First-principles data

Formula & System & Method & Remark & E$_{B}$(Cu 2p3/2) (E$_{F}$ = 0, calibrated to one experimental line) [eV] & XPS chemical shift of Cu 2p3/2 from the substrate component [eV] & Cu 2p3/2 XPS shift due to initial-state effects, measured from the substrate's own peak [eV] & Final-state contribution to the Cu 2p3/2 core-level shift relative to the substrate peak [eV] \\
\hline
clean Cu(100) surface & surface Cu atom (bonded to 8 Cu, and to Cl of the adsorbate; 0.1 Å above the adsorbate-free surface's top heavy atom; one of 3 alike) beside reacted SiHCl3 (split into Cl2HSi (on Cu) and Cl (on Cu)), coverage 0.99 per nm² & r²SCAN ΔSCF on r²SCAN+rVV10 geometries & its lab check passed, but had no case like this; other products may be lower & 932.50 & -0.31 & -0.59 & 0.28 \\